Simulation summary

Calculations on the (110) surface of Nd3Au3Sb4 (I-43d) (another cut) with r2SCAN+rVV10 (remark: may be polar) yield a surface energy of 1.22 J/m².
Calculations on cubic Li<sub>2</sub>CuSb (#216) with r2SCAN+rVV10 yield a volume per atom of 15.4 Å3/atom.
With HSE06 with spin-orbit coupling where it matters, averaged at 300 K, over all directions, we obtain for Ag2Ga2Se3S (C2) an average effective mass of holes with the HSE06 hybrid functional of 0.64 m_0.
With DFT (r2SCAN), we obtain for monoclinic Hf<sub>2</sub>Zr<sub>2</sub>C<sub>3</sub> (#12) a formation energy per atom of -0.95 eV per atom.
Calculations on a (10-10)-oriented 2H-copper(I) aluminate surface (#194) with the study of adsorption in HSE06+D4 (starting from r2SCAN's structures) yield a HSE06-D4 E<sub>ad</sub> of H of 1.10 eV.
With r2SCAN+rVV10, we obtain for rhombohedral LiZr<sub>2</sub>(AsO<sub>4</sub>)<sub>3</sub> (#167) a formation energy per atom of -2.28 eV per atom.
With DFT (PBEsol), we obtain for hexagonal Zr<sub>5</sub>NiSb<sub>3</sub> (#193) a bulk modulus of 130 GPa.
Calculations on a (100)-oriented orthorhombic Cu<sub>2</sub>NiO<sub>3</sub> surface (#59) (slab: large) with RPBE (remark: relaxed again to a volume 9% larger than its try's) yield a DFT-RPBE adsorption energy E<sub>ads</sub> of H of -0.981 eV.
With DFT (r2SCAN), we obtain for orthorhombic ScAuZn (#63) a theoretical density of 9.47 g/cm³, a cohesive energy (E<sub>coh</sub>) of 3.64 eV per atom and a density of states at the Fermi energy of 0.386 per eV per atom.
With DFT (r2SCAN), we obtain for Sm2RhGe3 (P6/mmm) a formation energy per atom of -0.93 eV per atom.
With DFT (r2SCAN), we obtain for Nb4Au (I4/m) a formation energy per atom of -0.05 eV per atom.
With DFT (r2SCAN), we obtain for rhombohedral Li<sub>4</sub>CdO<sub>3</sub> (#166) a volume per atom of 9.3 Å3/atom.
Calculations on a Zn-on-Mo substitution in molybdenite (molybdenum(IV) sulfide) (#194) with the study of a defect in HSE06 (with r2SCAN+rVV10's lattice and size correction) yield an acceptor transition level of the defect above the valence band maximum (HSE06) of 0.28 eV and a min(E<sub>T</sub> − E<sub>V</sub>, E<sub>C</sub> − E<sub>T</sub>) for the deepest defect level in HSE06 of 0.30 eV.
With DD-r2SCANH, we obtain for olivine-type LiScSiO<sub>4</sub> a DD-r²SCANH direct–fundamental gap difference E<sub>g</sub>,dir − E<sub>g</sub> of 0.00 eV.
Calculations on rhombohedral Rb<sub>2</sub>GeTeO<sub>6</sub> (#146) with r2SCAN+rVV10 yield a bulk modulus of 77 GPa.
With DFT (r2SCAN), we obtain for the (11-20) surface of Rh7B3 (P63mc) a surface energy of 2.27 J/m².
Calculations on Ru3Te8 (R-3) with DFT (r2SCAN) yield a bulk modulus of 67 GPa.
With r2SCAN+rVV10, we obtain for monoclinic Au<sub>2</sub>TlBi<sub>2</sub> (#12) a net spin moment of 0.00 Bohr magnetons per atom.
With DD-RSH-CAM with spin-orbit coupling, we obtain for cubic ordered Mg<sub>0.25</sub>Zn<sub>0.75</sub>O (#221) a calculated energy by which the lowest direct gap exceeds the band gap with the DD-RSH-CAM functional of 0.93 eV.
Calculations on Nd2Zr2O7 (Fd-3m) with DFT (r2SCAN) yield a formation energy per atom of -3.75 eV per atom. In the lab, it shows a formation enthalpy of -967.24 kcal/mol (298 K).
Calculations on the (201) surface of ZrNi3As2 (C2/m) (no spin) with r2SCAN+rVV10 yield a surface energy of 1.54 J/m².
With DFT (r2SCAN), we obtain for Ti36Si18C18Cl (Amm2) (no spin) a formation energy per atom of -0.83 eV per atom.
With DFT (r2SCAN), we obtain for orthorhombic MnRhBi<sub>3</sub> (#65) a bulk modulus of 37 GPa.
Calculations on hexagonal YPdIn (#189) (spin-unpolarized) with DFT (r2SCAN) yield a theoretical density of 7.88 g/cm³, a cohesive energy (E<sub>coh</sub>) of 4.45 eV per atom and a density of states at the Fermi energy of 0.754 per eV per atom.